Relaxed structures from a DFT study of Si on Se's site in MgZn3Se4 (P-43m)

They can include metastable forms and reference structures, such as a clean host or a free molecule. Learned potentials proposed many of the starting structures, and made any amorphous part.

A periodic cell (Mg12Se47SiZn36, charge +3, atomic moments summing to 0.5 μB), relaxed in r2SCAN:
96
Lattice="5.7376 11.4751 5.7376 5.7376 5.7376 -11.4751 -5.7376 11.4751 -5.7376" pbc="T T T"
Si 0.577 17.561 -14.765
Se 1.332 16.042 -13.05
Se 4.239 12.936 -12.916
Mg 5.73 22.943 -11.46
Zn 2.835 8.64 -11.433
Mg 5.719 11.451 -11.417
Zn 2.828 20.103 -11.424
Mg -0.12 17.323 -11.287
Zn 3.139 14.091 -11.145
Se 1.455 12.899 -9.964
Se 7.188 12.961 -10.002
Se 4.281 15.808 -9.97
Se 7.203 18.715 -10.004
Se 4.274 21.477 -10.007
Se 7.202 24.435 -9.999
Se 4.311 9.916 -9.94
Se -1.495 15.722 -9.938
Se 1.473 18.709 -9.94
Zn 2.91 11.431 -8.56
Zn 8.537 11.441 -8.644
Zn 0.024 14.346 -8.581
Zn 5.736 14.359 -8.595
Zn 5.724 20.072 -8.596
Zn 2.891 22.936 -8.613
Zn 8.569 22.926 -8.584
Zn 5.748 25.738 -8.593
Zn 2.844 17.227 -8.53
Zn 2.69 5.903 -8.446
Zn 5.574 8.479 -8.393
Se 7.175 9.926 -7.237
Se 1.43 10.039 -7.2
Se -1.478 12.9 -7.233
Se 4.288 12.94 -7.204
Se 1.455 15.735 -7.177
Se 7.205 15.803 -7.223
Se 4.274 18.684 -7.19
Se 9.971 18.759 -7.233
Se 1.48 21.517 -7.2
Se 7.189 21.478 -7.193
Se 4.251 24.456 -7.208
Se 4.047 7.26 -6.937
Zn 8.323 14.051 -6.073
Zn -2.557 14.687 -6.113
Zn 2.869 20.092 -5.758
Mg 5.727 22.96 -5.762
Zn 2.852 2.909 -5.721
Mg -0.022 5.752 -5.731
Mg 5.734 11.44 -5.734
Mg 0.018 11.514 -5.722
Zn 2.881 14.332 -5.737
Mg 0.002 17.233 -5.717
Mg 5.715 17.219 -5.709
Zn 2.713 8.764 -5.558
Se -1.398 9.928 -4.31
Se 1.487 12.944 -4.26
Se 7.218 12.956 -4.265
Se -1.487 15.722 -4.263
Se 4.248 15.749 -4.274
Se 1.482 18.686 -4.292
Se 7.157 18.724 -4.261
Se 4.264 21.504 -4.3
Se 1.415 7.199 -4.213
Se 4.265 10.048 -4.207
Se 10.242 16.147 -4.02
Zn 2.846 22.959 -2.961
Zn 0.068 14.356 -2.884
Zn 5.696 14.364 -2.881
Zn 2.857 17.222 -2.877
Zn 0.001 20.07 -2.937
Zn 5.689 20.118 -2.861
Zn 2.862 5.79 -2.848
Zn 0.034 8.588 -2.783
Zn 5.735 8.64 -2.82
Zn 2.879 11.508 -2.821
Zn -2.471 11.304 -2.749
Se 1.406 4.299 -1.496
Se -1.458 13.01 -1.467
Se 7.171 15.734 -1.463
Se 1.46 15.772 -1.467
Se -1.453 18.631 -1.528
Se 4.258 18.682 -1.474
Se 1.521 21.434 -1.539
Se 4.266 7.218 -1.449
Se 1.468 10.024 -1.443
Se 4.27 12.976 -1.45
Zn 2.868 8.617 0.009
Mg 0.023 11.51 0.008
Mg 5.726 11.484 -0.013
Zn 2.855 14.365 -0.01
Zn 2.861 20.047 -0.013
Se 7.182 12.968 1.448
Se 4.268 10.015 1.469
Se 4.232 15.782 1.462
Zn 2.878 11.505 2.818
Zn 5.702 14.365 2.797
Mg 5.66 11.373 5.404

A periodic cell (Mg12Se47SiZn36, charge +3, atomic moments summing to 0.5 μB), relaxed in r2SCAN:
96
Lattice="5.7376 11.4751 5.7376 5.7376 5.7376 -11.4751 -5.7376 11.4751 -5.7376" pbc="T T T"
Si 0.719 17.572 -14.587
Zn 0.083 14.242 -14.24
Se 4.237 12.936 -12.9
Se 1.392 15.926 -12.884
Zn 2.848 8.649 -11.409
Mg 5.709 11.462 -11.393
Zn 2.86 20.085 -11.424
Mg 5.736 22.939 -11.446
Zn 3.06 14.215 -11.234
Mg -0.102 17.282 -11.245
Se 1.475 12.913 -9.974
Se 7.194 12.967 -9.997
Se 4.288 15.813 -9.954
Se 4.281 21.47 -9.992
Se 7.212 24.428 -9.981
Se 4.335 9.903 -9.914
Se -1.507 15.705 -9.913
Se 1.483 18.715 -9.94
Zn -0.031 8.631 -8.592
Zn 2.916 11.44 -8.557
Zn 8.547 11.452 -8.649
Zn 0.046 14.342 -8.579
Zn 5.731 14.355 -8.595
Zn 5.743 20.075 -8.58
Zn 2.888 22.925 -8.609
Zn 8.594 22.922 -8.585
Zn 2.854 17.24 -8.533
Zn 2.738 5.913 -8.427
Zn 5.611 8.516 -8.328
Se 9.952 18.784 -7.256
Se 1.444 10.035 -7.195
Se 7.206 9.96 -7.199
Se -1.459 12.901 -7.215
Se 4.296 12.942 -7.194
Se 1.471 15.737 -7.175
Se 7.215 15.809 -7.222
Se 4.288 18.688 -7.18
Se 1.482 21.509 -7.193
Se 7.209 21.482 -7.181
Se 4.253 24.443 -7.201
Se 4.09 7.255 -6.908
Zn 8.299 14.018 -6.095
Zn -2.552 14.686 -6.108
Zn 2.865 2.899 -5.717
Mg 5.728 11.447 -5.71
Mg 0.035 11.503 -5.706
Zn 2.884 14.333 -5.734
Mg 0.008 17.223 -5.721
Mg 5.727 17.218 -5.696
Zn 2.886 20.1 -5.749
Mg 5.734 22.957 -5.747
Zn 2.724 8.762 -5.546
Se -1.388 9.918 -4.305
Se 1.489 12.955 -4.251
Se 7.223 12.958 -4.258
Se -1.483 15.726 -4.257
Se 4.258 15.744 -4.27
Se 1.492 18.683 -4.294
Se 4.276 21.499 -4.276
Se 1.418 7.195 -4.214
Se 4.266 10.053 -4.186
Se 7.189 18.707 -4.245
Se 10.418 16.216 -3.935
Zn -2.577 11.411 -2.924
Zn 0.054 14.352 -2.868
Zn 5.7 14.367 -2.875
Zn 2.859 17.213 -2.881
Zn 0.031 20.075 -2.943
Zn 2.868 22.971 -2.937
Zn 2.861 5.79 -2.841
Zn 0.031 8.574 -2.769
Zn 5.736 8.631 -2.816
Zn 2.872 11.519 -2.811
Se 1.404 4.309 -1.476
Se -1.483 12.979 -1.494
Se 7.206 15.731 -1.475
Se 1.459 15.773 -1.468
Se -1.433 18.638 -1.525
Se 4.27 18.671 -1.481
Se 1.543 21.432 -1.52
Se 4.267 7.22 -1.437
Se 1.473 10.021 -1.439
Se 4.277 12.979 -1.443
Zn 2.874 8.625 0.016
Mg -0.002 11.499 -0.014
Mg 5.737 11.489 -0.006
Zn 2.862 14.373 -0.008
Mg 5.737 17.215 -0.009
Zn 2.887 20.026 -0.004
Se 1.446 12.982 1.442
Se 4.277 10.025 1.477
Se 7.2 12.964 1.457
Se 4.256 15.778 1.46
Zn 2.86 11.533 2.791
Zn 5.738 14.378 2.8
Mg 5.45 11.205 5.257

A periodic cell (Mg6Se23SiZn18, charge +3, atomic moments summing to 0.5 μB), relaxed in r2SCAN:
48
Lattice="-5.7376 -5.7376 5.7376 -5.7376 5.7376 5.7376 -5.7376 0 -11.4751" pbc="T T T"
Si -4.994 0.324 -8.849
Se -6.808 1.244 -7.614
Zn -8.303 -2.491 -6.132
Mg -5.652 -0.017 -5.617
Zn -8.907 3.232 -5.416
Se -7.246 -1.456 -4.274
Se -10.011 1.453 -4.308
Zn -11.615 2.726 -2.986
Zn -8.591 0.071 -2.875
Zn -2.826 0.055 -2.836
Zn -11.72 -2.35 -2.68
Se -10.131 4.248 -1.614
Se -9.933 -1.424 -1.471
Se -4.271 -1.4 -1.517
Se -12.989 1.416 -1.473
Se -7.195 1.516 -1.508
Se -7.098 -4.143 -1.428
Zn -8.572 -2.858 0.041
Mg -5.736 0.025 -0.024
Mg -11.419 0.051 -0.022
Zn -8.403 2.773 0.144
Se -7.202 -1.431 1.445
Se -9.997 1.516 1.43
Se -4.278 1.531 1.425
Se -9.967 -4.226 1.484
Se -12.892 -1.398 1.48
Se -7.185 4.337 1.476
Zn -2.955 -0.067 2.636
Zn -5.769 -2.871 2.803
Zn -8.607 0 2.822
Zn -11.401 2.932 2.822
Zn -5.764 2.868 2.846
Zn -11.422 -2.847 2.888
Zn -14.043 0.093 2.982
Se -9.986 -1.438 4.234
Se -4.301 -1.407 4.178
Se -7.235 1.487 4.19
Se -7.143 -4.233 4.302
Mg -5.754 0.074 5.636
Zn -8.724 2.792 5.591
Zn -8.631 -2.873 5.669
Mg -11.442 -0.009 5.716
Mg -5.839 5.608 5.697
Se -7.26 -1.368 7.1
Se -7.32 4.118 7.097
Se -10.046 1.489 7.174
Zn -8.668 0.061 8.529
Se -9.981 -1.454 9.965

A periodic cell (Mg6Se23SiZn18, charge +4), relaxed in r2SCAN with forces of up to 0.14 eV/Å left:
48
Lattice="-5.7376 -5.7376 5.7376 -5.7376 5.7376 5.7376 -5.7376 0 -11.4751" pbc="T T T"
Se -7.324 -1.495 -9.858
Se -7.244 1.484 -7.149
Zn -8.293 -2.387 -6.048
Mg -5.645 0.1 -5.752
Mg -11.463 0.081 -5.698
Zn -8.555 2.824 -5.587
Se -7.111 -1.396 -4.275
Se -9.988 1.484 -4.186
Zn -11.339 3.037 -2.969
Zn -8.527 0.045 -2.85
Zn -2.898 0.036 -2.828
Zn -5.521 2.779 -2.688
Zn -11.837 -2.499 -2.521
Se -9.817 4.454 -1.611
Se -9.929 -1.498 -1.52
Se -4.273 -1.465 -1.464
Se -7.147 1.486 -1.449
Se -12.953 1.446 -1.342
Se -15.578 -1.273 -1.236
Zn -8.601 -2.868 0.022
Mg -11.25 0.016 0.033
Mg -5.701 0.003 0.026
Zn -8.453 2.932 -0.006
Zn -14.562 0.34 0.328
Se -7.193 -1.468 1.435
Se -9.884 1.559 1.423
Se -9.95 -4.246 1.473
Se -4.264 1.547 1.482
Se -7.189 4.377 1.491
Se -12.747 -1.502 1.604
Si -14.207 0.019 2.683
Zn -5.961 2.713 2.687
Zn -5.778 -2.868 2.841
Zn -8.539 0.032 2.838
Zn -11.37 2.884 2.788
Zn -2.982 0.086 2.916
Se -12.983 1.421 4.095
Se -7.241 -4.192 4.29
Se -9.918 -1.392 4.277
Se -4.357 -1.427 4.274
Se -7.213 1.52 4.325
Mg -6.244 5.366 5.447
Mg -11.463 -0.005 5.683
Zn -8.614 -2.803 5.763
Zn -8.69 2.859 5.761
Se -7.225 -1.383 7.212
Se -10.082 1.49 7.198
Zn -8.635 0.106 8.502

A periodic cell (Mg12Se47SiZn36, charge +4), relaxed in r2SCAN:
96
Lattice="5.7376 11.4751 5.7376 5.7376 5.7376 -11.4751 -5.7376 11.4751 -5.7376" pbc="T T T"
Se 1.614 15.816 -13.088
Se 4.276 12.904 -12.931
Se 4.252 24.443 -12.862
Mg 0.059 17.243 -11.508
Zn 2.995 14.335 -11.433
Zn 2.772 20.076 -11.433
Se 4.21 10.063 -10.053
Se 7.142 18.711 -10.067
Se 4.259 21.445 -10.068
Se 1.465 12.983 -10.043
Se -1.416 15.736 -10.043
Se 4.284 15.778 -9.985
Se 1.473 18.651 -9.982
Zn 0.215 14.553 -8.726
Zn 8.523 17.3 -8.651
Zn 2.886 22.941 -8.652
Zn 5.737 25.79 -8.678
Zn 0.003 8.633 -8.58
Zn 2.867 11.567 -8.594
Zn 8.577 11.568 -8.576
Zn 5.763 14.384 -8.593
Zn 2.901 17.239 -8.566
Zn 0.034 20.106 -8.591
Zn 5.708 20.08 -8.616
Zn 8.611 22.895 -8.597
Zn 5.33 8.97 -8.284
Se 4.234 7.184 -7.185
Se 1.498 10.028 -7.224
Se 7.216 9.999 -7.243
Se 4.303 12.972 -7.213
Se 7.222 15.792 -7.204
Se 4.271 18.706 -7.184
Se 1.507 21.503 -7.215
Se 7.171 21.487 -7.222
Se 4.297 24.44 -7.247
Se 1.517 15.77 -7.137
Se -1.539 12.885 -7.014
Mg 10.916 16.818 -6.198
Zn -2.527 14.867 -6.053
Zn 2.9 20.142 -5.75
Mg 5.726 22.966 -5.764
Zn 2.891 25.832 -5.797
Mg 0.01 5.724 -5.735
Zn 2.874 8.662 -5.702
Mg 0.158 11.452 -5.671
Mg 5.752 11.503 -5.73
Zn 2.946 14.352 -5.716
Zn 8.527 14.369 -5.686
Mg 5.727 17.226 -5.732
Mg 0.089 17.298 -5.696
Zn 8.519 20.103 -5.727
Zn -3.131 11.757 -5.382
Se 1.507 7.201 -4.298
Se 4.312 10.009 -4.268
Se 1.561 12.936 -4.251
Se 7.197 12.949 -4.253
Se 7.17 18.711 -4.263
Se -1.424 15.827 -4.201
Se 4.289 15.764 -4.245
Se 9.96 15.754 -4.207
Se 1.538 18.758 -4.201
Se 4.298 21.513 -4.245
Se -1.309 9.896 -4.126
Si -2.791 11.398 -3.036
Zn 0.078 14.322 -2.953
Zn -0.227 19.885 -3.048
Zn 2.899 23 -2.978
Zn 2.969 5.807 -2.933
Zn 5.731 14.343 -2.852
Zn 8.522 17.256 -2.869
Zn 2.953 11.46 -2.843
Zn 2.888 17.186 -2.838
Zn 0.197 8.438 -2.686
Se 1.463 4.359 -1.553
Se -1.566 12.833 -1.634
Se 1.458 15.708 -1.485
Se 7.209 15.749 -1.473
Se 4.291 18.698 -1.456
Se 4.32 7.223 -1.448
Se 1.534 10.011 -1.441
Se 4.295 12.945 -1.448
Se 1.625 21.645 -1.274
Mg 0.046 5.772 0.04
Zn 2.92 8.619 0.015
Mg -0.006 11.437 -0.031
Mg 5.784 11.484 -0.013
Zn 2.878 14.327 -0.015
Mg 0.021 17.174 -0.015
Zn 2.916 19.959 0.063
Se 7.248 12.977 1.445
Se 4.262 15.747 1.449
Se 1.492 7.258 1.478
Se 4.28 10.08 1.499
Se 1.481 18.649 1.478
Zn 5.763 14.361 2.794
Se 4.217 13.065 4.205

A periodic cell (Mg6Se23SiZn18, charge +3, atomic moments summing to 0.5 μB), relaxed in r2SCAN with forces of up to 0.11 eV/Å left:
48
Lattice="-5.7376 -5.7376 5.7376 -5.7376 5.7376 5.7376 -5.7376 0 -11.4751" pbc="T T T"
Se -7.159 1.335 -7.298
Zn -8.251 -2.452 -6.124
Zn -8.427 2.667 -5.758
Mg -11.448 0.043 -5.701
Mg -5.659 0.036 -5.689
Se -7.186 -1.424 -4.274
Se -9.956 1.521 -4.281
Se -12.928 -1.419 -4.235
Zn -8.548 0.105 -2.896
Zn -11.389 2.944 -2.924
Zn -2.914 0.035 -2.827
Si -9.26 -5.125 -2.648
Zn -11.701 -2.597 -2.552
Se -7.312 -4.288 -1.582
Se -9.872 -1.456 -1.548
Se -4.301 -1.461 -1.457
Se -12.837 1.515 -1.483
Se -7.163 1.541 -1.475
Se -9.881 4.372 -1.503
Se -15.541 -1.302 -1.272
Mg -11.258 0.056 -0.065
Zn -8.557 -2.823 0.038
Mg -5.723 0.057 0.006
Zn -8.424 2.921 0.084
Zn -14.608 -0.303 0.902
Se -12.648 -1.617 1.243
Se -9.948 -4.228 1.471
Se -1.505 -1.482 1.5
Se -7.179 -1.419 1.457
Se -9.927 1.557 1.45
Se -4.271 1.577 1.477
Se -7.15 4.365 1.567
Zn -5.753 -2.86 2.813
Zn -2.958 0.02 2.778
Zn -11.438 2.897 2.809
Zn -8.551 0.054 2.853
Zn -5.786 2.837 2.874
Zn -11.34 -2.871 2.959
Se -4.318 -1.428 4.23
Se -7.263 -4.148 4.263
Se -9.967 -1.368 4.263
Se -7.183 1.504 4.315
Mg -6.11 5.523 5.448
Mg -11.509 0.004 5.7
Zn -8.647 2.864 5.727
Zn -8.634 -2.759 5.761
Se -10.046 1.485 7.179
Zn -8.565 0.139 8.543

A periodic cell (Mg12Se47SiZn36, charge +3, atomic moments summing to 0.5 μB), relaxed in r2SCAN:
96
Lattice="5.7376 11.4751 5.7376 5.7376 5.7376 -11.4751 -5.7376 11.4751 -5.7376" pbc="T T T"
Si 2.145 17.775 -14.123
Se 1.521 15.804 -12.966
Se 4.085 18.615 -13.048
Se 4.264 12.914 -12.928
Se 4.247 24.41 -12.876
Mg 5.667 17.16 -11.515
Zn 2.991 14.326 -11.406
Mg -0.013 17.201 -11.409
Zn 2.841 20.09 -11.398
Se 7.119 18.676 -10.065
Se 4.316 9.955 -10.04
Se 1.481 12.954 -10.044
Se 7.211 12.984 -9.996
Se -1.46 15.694 -9.985
Se 1.458 18.673 -9.979
Se 4.271 21.468 -10
Se 4.269 15.769 -9.947
Zn 2.906 11.484 -8.673
Zn 8.502 17.236 -8.658
Zn -2.828 11.547 -8.632
Zn 8.564 11.532 -8.603
Zn 0.081 14.365 -8.616
Zn 5.751 14.359 -8.563
Zn 2.856 17.239 -8.551
Zn 5.717 20.059 -8.591
Zn 2.869 22.939 -8.607
Zn 8.593 22.9 -8.579
Zn 5.742 25.795 -8.64
Zn 5.471 8.823 -8.268
Se 1.54 9.97 -7.298
Se 4.219 7.136 -7.158
Se 7.23 10.018 -7.184
Se -1.411 12.919 -7.157
Se 4.274 12.924 -7.229
Se 1.47 15.748 -7.163
Se 7.213 15.756 -7.182
Se 4.252 18.698 -7.168
Se 1.472 21.483 -7.206
Se 7.183 21.464 -7.194
Se 4.3 24.421 -7.225
Zn -2.552 14.724 -6.11
Mg 11.041 16.923 -6.083
Mg 0.156 11.409 -5.789
Zn 2.883 14.313 -5.752
Zn 2.889 25.802 -5.762
Zn 2.835 8.61 -5.715
Mg 5.722 11.49 -5.71
Zn 8.544 14.333 -5.689
Mg 5.702 17.194 -5.732
Mg 0.04 17.261 -5.7
Zn 2.868 20.124 -5.721
Zn 8.553 20.073 -5.725
Mg 5.727 22.942 -5.737
Zn -3.16 11.133 -4.833
Se -1.223 9.773 -4.43
Se 1.48 7.171 -4.273
Se 4.266 9.987 -4.273
Se 1.485 12.909 -4.271
Se 4.261 15.695 -4.28
Se -1.497 15.768 -4.251
Se 7.187 18.663 -4.285
Se 7.192 12.931 -4.239
Se 9.971 15.738 -4.209
Se 1.496 18.72 -4.2
Se 4.26 21.5 -4.234
Zn -0.014 14.297 -2.959
Zn 2.912 5.762 -2.9
Zn 5.731 8.607 -2.852
Zn 2.899 11.459 -2.866
Zn 2.833 17.098 -2.884
Zn 8.516 17.212 -2.858
Zn -0.143 19.953 -2.935
Zn 5.738 20.069 -2.893
Zn 5.714 14.323 -2.85
Zn 0.115 8.5 -2.746
Se 4.315 18.547 -1.575
Se 1.422 4.296 -1.537
Se 4.259 12.928 -1.451
Se 1.397 15.67 -1.488
Se 7.203 15.708 -1.46
Se 4.273 7.205 -1.446
Se 1.493 10.012 -1.444
Se 1.656 21.605 -1.227
Mg 0.037 5.757 0.027
Zn 2.902 8.624 0.023
Mg 5.751 11.472 -0.011
Zn 2.844 14.317 -0.009
Mg 0.009 17.172 0.01
Mg 5.749 17.168 0.008
Zn 3.035 19.788 -0.002
Se 4.229 15.738 1.449
Se 4.282 10.045 1.512
Se 7.224 12.937 1.457
Se 1.486 18.649 1.479
Zn 5.723 14.331 2.778
Se 4.197 13.012 4.189

A periodic cell (Mg6Se23SiZn18, charge +4), relaxed in HSE06 with forces of up to 0.10 eV/Å left:
48
Lattice="-5.7376 -5.7376 5.7376 -5.7376 5.7376 5.7376 -5.7376 0 -11.4751" pbc="T T T"
Se -7.33 -1.5 -9.852
Se -7.239 1.48 -7.136
Zn -8.285 -2.372 -6.053
Mg -5.637 0.099 -5.753
Mg -11.466 0.079 -5.7
Zn -8.555 2.828 -5.582
Se -7.102 -1.377 -4.27
Se -9.994 1.473 -4.197
Zn -11.323 3.041 -2.972
Zn -2.899 0.033 -2.827
Zn -8.529 0.054 -2.85
Zn -5.514 2.769 -2.687
Zn -11.828 -2.512 -2.538
Se -9.801 4.464 -1.602
Se -9.933 -1.491 -1.518
Se -4.282 -1.464 -1.458
Se -7.142 1.48 -1.446
Se -12.95 1.445 -1.345
Se -15.587 -1.27 -1.227
Zn -8.6 -2.866 0.018
Mg -11.258 0.013 0.036
Mg -5.703 0.004 0.022
Zn -8.446 2.93 -0.005
Zn -14.569 0.348 0.323
Se -7.184 -1.467 1.428
Se -9.885 1.55 1.42
Se -9.947 -4.256 1.464
Se -4.273 1.54 1.477
Se -7.186 4.389 1.484
Se -12.745 -1.495 1.624
Si -14.221 0.019 2.678
Zn -5.958 2.723 2.688
Zn -5.784 -2.871 2.845
Zn -8.534 0.03 2.839
Zn -11.373 2.881 2.788
Zn -2.981 0.095 2.915
Se -12.986 1.397 4.097
Se -7.246 -4.198 4.297
Se -9.922 -1.386 4.281
Se -4.364 -1.417 4.27
Se -7.204 1.51 4.326
Mg -6.252 5.359 5.449
Mg -11.46 -0.007 5.686
Zn -8.621 -2.803 5.766
Zn -8.685 2.855 5.756
Se -7.226 -1.376 7.205
Se -10.087 1.491 7.19
Zn -8.643 0.105 8.506

A periodic cell (Mg6Se23SiZn18, charge +3, net moment 1 μB), relaxed in HSE06:
48
Lattice="-5.7376 -5.7376 5.7376 -5.7376 5.7376 5.7376 -5.7376 0 -11.4751" pbc="T T T"
Se -6.795 -1.005 -9.718
Si -5.047 0.35 -8.87
Se -7.375 1.483 -6.971
Zn -8.317 -2.524 -6.118
Mg -11.466 -0.018 -5.699
Zn -8.709 2.98 -5.6
Mg -5.848 0.084 -5.522
Se -12.826 -1.583 -4.262
Se -7.286 -1.524 -4.228
Se -10.047 1.487 -4.239
Zn -8.669 0.005 -2.859
Zn -2.847 0.048 -2.928
Zn -11.394 2.802 -2.771
Zn -11.599 -2.966 -2.646
Se -15.645 -1.462 -1.55
Se -7.168 -4.22 -1.479
Se -10.017 -1.525 -1.506
Se -4.266 -1.408 -1.541
Se -12.926 1.439 -1.489
Se -7.211 1.496 -1.535
Se -10.094 4.487 -1.434
Mg -5.747 0.023 -0.061
Zn -8.608 -2.85 -0.014
Mg -11.402 -0.003 -0.042
Zn -8.355 2.74 0.174
Se -12.833 -1.485 1.426
Se -7.182 -1.444 1.387
Se -9.984 1.482 1.425
Se -4.268 1.495 1.371
Se -9.982 -4.224 1.468
Se -7.13 4.341 1.471
Zn -5.723 -2.841 2.735
Zn -8.556 -0.017 2.811
Zn -11.436 2.865 2.82
Zn -5.67 2.881 2.805
Zn -11.384 -2.841 2.91
Zn -14.02 -0.06 2.867
Zn -2.985 0.203 2.936
Se -7.208 -4.162 4.172
Se -4.318 -1.419 4.184
Se -7.098 1.439 4.208
Se -9.956 -1.404 4.266
Zn -8.864 2.571 5.33
Mg -5.916 5.575 5.292
Zn -8.587 -2.817 5.715
Mg -11.427 0.038 5.715
Se -9.915 1.487 7.179
Zn -8.5 -0.044 8.488

A periodic cell (Mg6Se23SiZn18, charge +2), relaxed in HSE06 with forces of up to 0.12 eV/Å left:
48
Lattice="-5.7376 -5.7376 5.7376 -5.7376 5.7376 5.7376 -5.7376 0 -11.4751" pbc="T T T"
Se -7.292 1.326 -7.219
Zn -8.295 -2.476 -6.146
Zn -8.629 2.755 -5.844
Mg -11.495 0.007 -5.673
Mg -5.769 0.068 -5.648
Se -7.244 -1.455 -4.267
Se -10.026 1.544 -4.273
Se -12.747 -1.596 -4.163
Zn -5.765 -2.863 -2.898
Zn -8.573 0.129 -2.911
Zn -11.432 2.994 -2.912
Zn -2.891 0.004 -2.849
Si -9.526 -4.818 -2.623
Zn -11.319 -3.031 -2.552
Se -7.432 -4.239 -1.544
Se -4.328 -1.462 -1.472
Se -15.655 -1.389 -1.458
Se -9.869 -1.362 -1.494
Se -12.884 1.495 -1.523
Se -7.196 1.583 -1.491
Se -9.984 4.524 -1.521
Mg -11.282 0.116 -0.104
Mg -5.754 0.071 -0.036
Zn -8.513 2.999 0.014
Zn -8.579 -2.721 0.086
Se -12.506 -1.798 1.048
Se -9.964 1.582 1.442
Se -4.288 1.553 1.408
Se -9.944 -4.249 1.463
Se -7.137 -1.392 1.493
Se -1.512 -1.449 1.456
Zn -14.123 -0.241 1.49
Se -7.159 4.346 1.511
Zn -5.715 -2.914 2.8
Zn -2.973 0.032 2.762
Zn -8.553 0.092 2.858
Zn -5.701 2.895 2.88
Zn -11.302 -2.876 2.965
Se -4.353 -1.418 4.215
Se -7.228 -4.196 4.252
Se -9.945 -1.358 4.29
Se -7.153 1.507 4.295
Mg -5.974 5.565 5.499
Mg -11.552 0.028 5.664
Zn -8.639 2.862 5.694
Zn -8.547 -2.765 5.787
Se -10.001 1.425 7.145
Zn -8.515 -0.027 8.488

A periodic cell (Mg6Se23SiZn18, charge +1, net moment 1 μB), relaxed in HSE06:
48
Lattice="-5.7376 -5.7376 5.7376 -5.7376 5.7376 5.7376 -5.7376 0 -11.4751" pbc="T T T"
Se -7.251 -1.433 -9.913
Se -10.065 -1.577 -7.065
Se -7.437 1.416 -7.082
Se -10.141 4.414 -7.037
Mg -5.641 0.091 -5.857
Zn -8.764 2.921 -5.658
Zn -8.455 -2.852 -5.637
Mg -11.608 -5.571 -5.542
Se -6.987 -1.41 -4.333
Se -10.07 1.427 -4.217
Si -9.841 -3.683 -3.688
Zn -12.105 -3.199 -3.152
Zn -8.489 -0.026 -2.998
Zn -2.861 0.005 -2.877
Zn -11.485 2.885 -2.829
Se -9.857 -1.889 -1.915
Se -9.933 4.337 -1.563
Se -4.24 -1.465 -1.481
Se -7.196 1.445 -1.519
Se -12.915 1.436 -1.425
Mg -11.4 -0.193 -0.211
Zn -8.581 2.873 -0.054
Zn -8.464 -2.944 -0.039
Mg -5.722 0.009 -0.022
Se -9.991 1.364 1.297
Se -9.956 -4.236 1.419
Se -12.918 -1.455 1.381
Se -7.197 -1.452 1.437
Se -4.336 1.479 1.532
Se -7.212 4.265 1.464
Zn -11.482 -2.88 2.811
Zn -8.608 0.009 2.832
Zn -11.334 2.834 2.786
Zn -5.789 -2.863 2.89
Zn -14.15 0.064 2.873
Zn -5.784 2.917 2.949
Zn -3.034 -0.078 2.955
Se -10.046 -1.463 4.201
Se -7.255 -4.235 4.317
Se -12.734 1.456 4.277
Se -7.23 1.455 4.295
Zn -8.744 -2.86 5.714
Mg -11.393 -0.053 5.799
Mg -5.802 -0.032 5.785
Zn -8.599 2.89 5.753
Se -7.437 -1.385 7.199
Se -10.03 1.52 7.237
Zn -8.73 0.066 8.71

A periodic cell (Mg6Se23SiZn18, net moment 2 μB), relaxed in HSE06:
48
Lattice="-5.7376 -5.7376 5.7376 -5.7376 5.7376 5.7376 -5.7376 0 -11.4751" pbc="T T T"
Se -7.222 -1.458 -9.985
Se -7.28 1.451 -7.16
Se -10.002 -1.527 -7.149
Mg -5.728 0.017 -5.767
Zn -8.496 -2.968 -5.74
Mg -11.483 -0.03 -5.722
Zn -8.646 2.877 -5.724
Se -7.171 -1.456 -4.284
Se -10.014 1.452 -4.275
Si -9.959 -4.153 -4.185
Zn -11.585 -2.974 -2.915
Zn -5.711 -2.845 -2.88
Zn -8.611 -0.028 -2.873
Zn -2.863 -0.002 -2.876
Zn -5.72 2.842 -2.876
Zn -11.442 2.884 -2.896
Se -7.18 -4.241 -1.474
Se -10.029 -1.501 -1.51
Se -4.259 -1.454 -1.459
Se -12.872 1.445 -1.521
Se -7.207 1.461 -1.479
Se -9.981 4.316 -1.515
Zn -8.618 -2.844 -0.019
Mg -11.431 -0.009 -0.03
Mg -5.741 0.008 0
Mg -0.072 0.011 0.001
Zn -8.597 2.884 -0.023
Se -9.991 -4.276 1.448
Se -12.89 -1.496 1.424
Se -9.998 1.481 1.449
Se -7.206 -1.459 1.462
Se -4.285 1.463 1.484
Se -7.197 4.274 1.461
Zn -14.22 -0.018 2.825
Zn -5.743 -2.854 2.874
Zn -8.604 0.01 2.862
Zn -2.909 -0.025 2.907
Zn -5.74 2.877 2.883
Se -7.227 -4.244 4.27
Se -10.021 -1.458 4.257
Se -7.197 1.461 4.282
Zn -8.636 -2.853 5.746
Mg -11.472 0.006 5.734
Zn -8.602 2.868 5.74
Se -7.257 -1.451 7.212
Se -10.024 1.482 7.203
Zn -8.629 0.017 8.611
Se -10.034 -1.43 10.035
